We ran r2SCAN on F on O's site in amorphous InGaZnO4 of low density (5.24 g/cm³) (Fermi level at the conduction band minimum, against ½F2 and ½O2) (remark: a learned potential made the glass; not checked against measurements; some of its traps are shallow in r2SCAN, and may ionise in a larger cell) and found that its standard deviation of the formation energy over sites, charge state -1 is 0.37 eV.